First-principles data

DFT (r2SCAN) run on Ti6O in Cmmm finished: bulk modulus = 134 GPa
DFT (r2SCAN) run on Li5NIBr in Imm2 finished: field gradient Vzz (N) = 1.05 ×10²¹ V/m², field gradient's asymmetry (N) = 0.86, quadrupole coupling size (N) = 0.520 MHz, highest NQR line (N) = 0.502 MHz, field gradient Vzz (I) = 5.81 ×10²¹ V/m², field gradient's asymmetry (I) = 0.14
DFT (r2SCAN) run on Ti2Mn3Fe in R-3m finished: mean Bader charge (Ti) = 1.26 e, mean Bader charge (Mn) = -0.55 e, mean Bader charge (Fe) = -0.86 e
DFT (r2SCAN) run on SrRh6SbAs3 in P-6m2 finished: states at Fermi level with spin-orbit coupling = 0.53 per eV per atom
DFT (r2SCAN) run on SrLa2Ag2Al7 in R-3m finished: bulk modulus = 72 GPa
DFT (r2SCAN) run on Pt3SnBi2 in Cmcm finished: colour CIELAB (L*) = 86, colour CIELAB (a*) = 0.00, colour CIELAB (b*) = 8, colour CIELAB (C*) = 8
DFT (r2SCAN) run on Ni2Ge3 in Pnma finished: volume = 14.6 Å³ per atom
DFT (r2SCAN) run on Hf2TiIn3 in Cmmm finished: plasma frequency = 3.81 eV, rms Fermi velocity = 4.77 ×10⁵ m/s, resistivity times mean free path = 17.1 ×10⁻¹⁶ Ω m², lowest plasma frequency = 2.70 eV, highest plasma frequency = 4.43 eV, resistivity times mean free path along best axis = 12.5 ×10⁻¹⁶ Ω m²